Simulation summary

formula; case; theory; remark; share of the named motion in the band [%]
low-cristobalite SiO2(101) (single-silanol coverage: 4.9 nm⁻²); "band of the skeletal bend at C bonded to three C and N (mixed with the skeletal bend at Mo bonded to three N and O; rock of CH3 bonded to C; one mode per cell) at the reacting site after the step O-H* + Mo(NtBu)2(NMe2)2 → O-Mo(NtBu)2(NMe2)* + HNMe2, 1.6 nm² supercell"; r2SCAN+rVV10; the product may have lower forms; 44
hydroxyl-terminated monoclinic HfO2(-111) with 2.3 terminal and 2.3 bridged OH per nm²; "band of the Hf-O stretch of O bonded to three Hf and Si (mixed with the skeletal bend at Si bonded to two Cl, two O and Si; one mode per cell) at the reacting site after the step O-H* + Si2Cl6 → O-Si(SiCl3)Cl2* + HCl (SiCl3 = trichlorosilyl), 1.3 nm² supercell"; r2SCAN+rVV10; "the product may have lower forms; less sure, as it couples to atoms that were held"; 41
clean Al(111); "band of the skeletal bend at CH bonded to two C (mixed with the bend of CH bonded to two C; the higher in wavenumber of 2 such; one mode per cell) at the reacting site after the step RuCp2 → Ru(C5H5)* + C5H5*, 1.1 nm² supercell"; r2SCAN+rVV10; the product may have lower forms; 50
Si(111), with one OH on each top Si atom; band of the bend of OH bonded to Si (4 modes per cell) at the reacting site after the step O-H* + MoO2Cl2 → O-MoO2Cl* + HCl, 1.2 nm² cell; r2SCAN+rVV10; "an idealized termination; the product may have lower forms"; 59
β-Si3N4(0001) with surface densities of 6.0 nm⁻² for NH2 and 6.0 nm⁻² for NH; "band of the rock of NH2 bonded to Si (the higher in wavenumber of 2 such; 3 modes per cell) at the reacting site after the step N-H* + HfI4 → N-HfI3* + HI, 1.5 nm² supercell"; r2SCAN+rVV10; the product may have lower forms; 58
clean Ir(111); band of the twist of SiH2 bonded to three Ir (one mode per cell) at the reacting site before the step SiH3* → SiH2* + H* (earlier: SiH4 dissociates at its bond to H), 1.0 nm² supercell; r2SCAN+rVV10; one H had left the Si atom beforehand, which the equation doesn't show; 77
hydroxylated m-ZrO2(001) with 7.5 bridging OH/nm²; "band of the rock of CH3 bonded to Si (mixed with the antisymmetric Si-C stretch of CH3 bonded to Si; the 2nd highest in wavenumber of 3 such; 2 modes per cell) at the reacting site after the step O-H* + SiMe3(NMe2) → O-SiMe3* + HNMe2, 1.1 nm² supercell"; r2SCAN+rVV10; the product may have lower forms; 64
clean Mo(110); "band of the in-plane vibration of H bonded to three Mo (mixed with the up-and-down vibration of H bonded to three Mo; the higher in wavenumber of 2 such; one mode per cell) at the reacting site before the step OMe* + H* → MeOH (earlier: MeOH dissociates at a bond to H), 1.1 nm² supercell"; r2SCAN+rVV10; -; 67
amorphous InGaZnO4 slab bearing 6.9 OH per square nanometer of surface; "band of the skeletal bend at C bonded to three C and N (mixed with the rock of CH3 bonded to C; the 2nd highest in wavenumber of 3 such; one mode per cell) at the reacting site before the step O-H* + O-SiH2(NHtBu)* → (O)2SiH2* + tBuNH2 (earlier: SiH2(NHtBu)2 binds at O-H and loses NHtBu as tBuNH2), 1.2 nm² supercell"; r2SCAN+rVV10; one small patch, and a learned potential made the glass; 46
4H-SiC(0001) with 1 ML of OH atop the surface Si atoms; band of the bend of OH bonded to Si (5 modes per cell) at the reacting site after the step O-H* + MoO2Cl2 → O-MoO2Cl* + HCl, 1.0 nm² supercell; r2SCAN+rVV10; "an idealized termination; the product may have lower forms"; 73